- dried amorphous SiO₂ surface with strained, exposed Si and a free OH density of 1.4 nm⁻², C atom (in C2H4O; bonded to H, O and C, and to O of the surface) of reacted MeCHO (inserted into a surface Si-O bond), surface coverage 0.69 nm⁻²: PBEsol ΔSCF on r2SCAN+rVV10 geometries (remark: its lab check passed, but had no case like this; one small patch, and a learned potential made the glass; the surface is metastable, as it has a lower form; other products may be lower) C 1s BE (vs. E_vac of the adsorbate-free surface, one-point calibration to experiment) 293.85 eV